Simulation summary

Tl2HgCdCl2 (No. 115) by DFT (LDA) (remark: doubtful: it includes the strain energy of another functional's geometry) → alloy formation enthalpy from the P4/nmm parent compounds HgTlCl and CdTlCl -14.39 meV/atom